1. amorphous In-Ga-Zn-O (In:Ga:Zn = 1:3:6), Ga atom (bonded to 4 O at 1.78 to 1.95 Å), pristine structure from quench run 6: r2SCAN meta-GGA (remark: such values missed their lab check; a learned potential made the glass) quadrupole coupling C_Q of ⁷¹Ga -29.7 MHz, field-gradient asymmetry η 0.73
2. amorphous In-Ga oxide (In:Ga = 1:2), Ga atom (bonded to 4 O; to 5 O without the defect; 2.32 Å from the defect) at an O vacancy (charge +2; the missing O was bonded to 2 In and 2 Ga; nearest metals Ga at 2.3 Å, In at 2.4 Å, Ga at 2.4 Å, In at 2.4 Å and Ga at 3.3 Å): HSE06 on r2SCAN geometries (remark: such values missed their lab check; a learned potential made the glass) quadrupole coupling C_Q of ⁷¹Ga -12.2 MHz
3. amorphous In-Ga mixed oxide with a molar In-to-Ga ratio of 1:5, Ga atom (neighbours O at 1.78, 1.85, 1.91 and 1.96 Å; nearest metal In at 3.10 Å; 1.64 Å from the defect) at an O vacancy (charge +2; the missing O was bonded to 3 Ga; nearest metals Ga at 1.6 Å, Ga at 2.4 Å, Ga at 3.1 Å, In at 3.3 Å and Ga at 3.6 Å): LAK on r2SCAN geometries (remark: such values missed their lab check; a learned potential made the glass; includes a lasting rearrangement of the glass) quadrupole coupling C_Q of ⁷¹Ga 33.5 MHz, field-gradient asymmetry η 0.70
4. amorphous Ga-Zn mixed oxide with a molar Ga-to-Zn ratio of 1:2, Ga atom (bonded to 4 O; 3.10 Å from the defect) at an O vacancy holding one H (charge -1; as H on metal; the missing O was bonded to 1 Ga and 3 Zn; nearest metals Zn at 1.8 Å, Zn at 1.9 Å, Zn at 1.9 Å, Ga at 2.3 Å and Zn at 3.2 Å): r2SCAN meta-GGA (remark: such values missed their lab check; a learned potential made the glass; metals trap two of the electrons, and in HSE06 such forms are almost never as stable as charge +1) quadrupole coupling C_Q of ⁷¹Ga -6.7 MHz, field-gradient asymmetry η 0.73